DFT results

Q: What does harmonic transition-state theory on RPBE//rev-vdW-DF2 give for the elementary step TiH(NH2)* → TiH* + NH2* on TiN(100) with mixed N/Ti termination?
A: The 200 °C forward rate constant, log10(k/s⁻¹) is -8.8, the 300 °C forward rate constant, log10(k/s⁻¹) is -5.1, the 400 °C forward rate constant, log10(k/s⁻¹) is -2.4 and the log10 of the reverse rate constant in s⁻¹ at 300 °C, per site at unit coverages is 9.3.

Q: What does PBEsol (partly with r²SCAN force constants) + T-matrix and Boltzmann transport give for Mo in an interstitial position in 4H-carborundum (4H phase, neutral defect, orientational average) (remark: the same calculation in r2SCAN missed its lab check; from a small supercell, whose images affect the defect strongly; the force constants are rough)?
A: The defect concentration nd that lowers κL by 10% at 300 K is 2.4e+18 per cm³ and the defect concentration nd that lowers κL by 50% at 300 K is 3.5e+19 per cm³.